- Ta_6 on clean rutile TiO2(110), most stable of the structures adsorbed flat: r2SCAN+rVV10 (remark: depends on the slab's thickness) d_min(Ta-Ta) in the cluster 2.52 Å, d_min(O_surf) 2.00 Å, overall charge state of the cluster from Bader charge analysis 4.80 e, μ_spin(cluster), Hirshfeld 2.9 μ_B, cluster adhesion energy referenced to the unrelaxed gas-phase cluster in its supported shape (positive means bound) 18.03 eV